Simulation summary

Crystal	Symmetry	Case	Functional	Remark	Quadrupolar coupling constant C_Q of ⁵⁹Co [MHz]
rutile GeO2	P42/mnm	Co on Ge's site, charge 0, spin 1/2, about D2h symmetry, nucleus: Co with 6 O at 1.87 Å, part of the defect and with the most spin	PBEsol on HSE06 geometries	not checked against measurements	-113
rutile TiO2	P4_2/mnm	cobalt-for-titanium substitution (Co_Ti), charge 0, spin 1/2, about C1 symmetry, nucleus: Co with 6 O at 1.85 to 1.91 Å, part of the defect and with the most spin	r2SCAN on HSE06 geometries	not checked against measurements; a lower, rearranged state exists	-110